DFT results

diamond-cubic germanium [Fd-3m, cubic], substitutional indium impurity adjacent to a substitutional nitrogen impurity, lowest-energy configuration for each charge state; DD-r2SCAN; lowest eigenvalue of the elastic dipole tensor in charge state -1, with the Fermi level at the VBM (positive for lattice expansion): -6.6 eV; P2 (principal elastic dipole components ordered P1 ≤ P2 ≤ P3, positive = expansive), q = -1, EF = E_VBM: -4.5 eV; P_max(q = -1, EF = E_VBM), largest eigenvalue of the elastic dipole tensor (positive = expansion): -4.5 eV
elemental silicon-I, substitutional indium impurity adjacent to chromium at an interstitial site, lowest-energy configuration for each charge state; DD-r2SCAN; lowest eigenvalue of the elastic dipole tensor in charge state +1, with the Fermi level at the VBM (positive for lattice expansion): 7.2 eV; P2 (principal elastic dipole components ordered P1 ≤ P2 ≤ P3, positive = expansive), q = +1, EF = E_VBM: 10.8 eV; P_max(q = +1, EF = E_VBM), largest eigenvalue of the elastic dipole tensor (positive = expansion): 15.6 eV
β-gallia [C2/m, monoclinic], iron atom occupying a gallium lattice site adjacent to a magnesium atom occupying a gallium lattice site, lowest-energy configuration for each charge state; DD-r2SCAN (remark: the supercell may bias an open shell's anisotropy; not checked against measurements); lowest eigenvalue of the elastic dipole tensor in charge state -1, with the Fermi level at the VBM (positive for lattice expansion): 5.2 eV; P2 (principal elastic dipole components ordered P1 ≤ P2 ≤ P3, positive = expansive), q = -1, EF = E_VBM: 6.5 eV; P_max(q = -1, EF = E_VBM), largest eigenvalue of the elastic dipole tensor (positive = expansion): 6.8 eV
rutile tin(IV) oxide, molybdenum atom occupying a tin lattice site, lowest-energy configuration for each charge state; r²SCAN (remark: not checked against measurements); lowest eigenvalue of the elastic dipole tensor in charge state +2, with the Fermi level at the VBM (positive for lattice expansion): -10.5 eV; P2 (principal elastic dipole components ordered P1 ≤ P2 ≤ P3, positive = expansive), q = +2, EF = E_VBM: -6.2 eV; P_max(q = +2, EF = E_VBM), largest eigenvalue of the elastic dipole tensor (positive = expansion): 0.1 eV
α-aluminium oxide, hafnium atom occupying an aluminum lattice site adjacent to a hafnium atom occupying an aluminum lattice site, lowest-energy configuration for each charge state; DD-r2SCAN (remark: the spin is unsure; the supercell may bias an open shell's anisotropy; not checked against measurements); lowest principal elastic dipole moment at charge 0 (positive sign: defect expands the lattice): 31.2 eV; middle principal value of the elastic dipole tensor Pij at q = 0 (positive = expands the crystal): 38.5 eV; highest principal component of the elastic dipole tensor, P_max (charge state 0, positive for expansion of the host): 50.7 eV
monoclinic hafnium dioxide [P2_1/c, monoclinic], barium atom occupying a hafnium lattice site adjacent to a silicon atom occupying a hafnium lattice site, lowest-energy configuration for each charge state; HSE (remark: not checked against measurements); lowest eigenvalue of the elastic dipole tensor in charge state -2, with the Fermi level at the VBM (positive for lattice expansion): 0.3 eV; P2 (principal elastic dipole components ordered P1 ≤ P2 ≤ P3, positive = expansive), q = -2, EF = E_VBM: 10.3 eV; P_max(q = -2, EF = E_VBM), largest eigenvalue of the elastic dipole tensor (positive = expansion): 31.4 eV
alpha-quartz silicon(IV) oxide, germanium atom occupying a silicon lattice site adjacent to lithium at an interstitial site, lowest-energy configuration for each charge state; r²SCAN (remark: not checked against measurements); lowest eigenvalue of the elastic dipole tensor in charge state -1, with the Fermi level at the VBM (positive for lattice expansion): 2.8 eV; P2 (principal elastic dipole components ordered P1 ≤ P2 ≤ P3, positive = expansive), q = -1, EF = E_VBM: 8.3 eV; P_max(q = -1, EF = E_VBM), largest eigenvalue of the elastic dipole tensor (positive = expansion): 14.6 eV
HfSiO4 [I41/amd], La on Hf's site next to Si on Hf's site, in its lowest form at each charge; DD-r2SCAN (remark: the supercell may bias an open shell's anisotropy; not checked against measurements); lowest eigenvalue of the elastic dipole tensor in charge state -2, with the Fermi level at the VBM (positive for lattice expansion): 28.0 eV; P2 (principal elastic dipole components ordered P1 ≤ P2 ≤ P3, positive = expansive), q = -2, EF = E_VBM: 32.8 eV; P_max(q = -2, EF = E_VBM), largest eigenvalue of the elastic dipole tensor (positive = expansion): 35.4 eV
baddeleyite (zirconium oxide), gallium atom occupying a zirconium lattice site adjacent to a nitrogen atom occupying an oxygen lattice site, lowest-energy configuration for each charge state; r²SCAN (remark: not checked against measurements); lowest eigenvalue of the elastic dipole tensor in charge state +2, with the Fermi level at the VBM (positive for lattice expansion): -2.4 eV; P2 (principal elastic dipole components ordered P1 ≤ P2 ≤ P3, positive = expansive), q = +2, EF = E_VBM: 3.7 eV; P_max(q = +2, EF = E_VBM), largest eigenvalue of the elastic dipole tensor (positive = expansion): 6.7 eV
4H-SiC [P63mc], Ga on Si's site next to interstitial O, in its lowest form at each charge; HSE (remark: not checked against measurements); lowest eigenvalue of the elastic dipole tensor in charge state +1, with the Fermi level at the VBM (positive for lattice expansion): 14.5 eV; P2 (principal elastic dipole components ordered P1 ≤ P2 ≤ P3, positive = expansive), q = +1, EF = E_VBM: 16.0 eV; P_max(q = +1, EF = E_VBM), largest eigenvalue of the elastic dipole tensor (positive = expansion): 30.8 eV
cubic diamond (carbon), substitutional tin impurity adjacent to the carbon self-interstitial, lowest-energy configuration for each charge state; r²SCAN (remark: depends on the cell's size); lowest eigenvalue of the elastic dipole tensor in charge state +1, with the Fermi level at the VBM (positive for lattice expansion): 53.2 eV; P2 (principal elastic dipole components ordered P1 ≤ P2 ≤ P3, positive = expansive), q = +1, EF = E_VBM: 65.1 eV; P_max(q = +1, EF = E_VBM), largest eigenvalue of the elastic dipole tensor (positive = expansion): 109.0 eV
zinc-blende GaAs [F-43m], As on Ga's site next to Mg on Ga's site, in its lowest form at each charge; HSE; lowest principal elastic dipole moment at charge 0 (positive sign: defect expands the lattice): 4.6 eV; middle principal value of the elastic dipole tensor Pij at q = 0 (positive = expands the crystal): 6.6 eV; highest principal component of the elastic dipole tensor, P_max (charge state 0, positive for expansion of the host): 7.4 eV